According to PET-OMat-S (machine-learned potential), Na6S2Se (space group I4/mmm) has a C44 of 14.04 GPa, a Hill-averaged Poisson ratio of 0.248, a polycrystalline longitudinal elastic wave velocity vl of 4.545 km s⁻¹, an aggregate shear-wave velocity VS of 2.632 km s⁻¹ and a Debye temperature derived from elastic moduli of 298.8 K. At the PET-OMat-S (machine-learned potential) level, Zn2GeSiN4 (space group I-4) shows a C44 of 149.2 GPa, a Hill-averaged Poisson ratio of 0.246, a polycrystalline longitudinal elastic wave velocity vl of 7.672 km s⁻¹, an aggregate shear-wave velocity VS of 4.451 km s⁻¹ and a Debye temperature derived from elastic moduli of 659.1 K.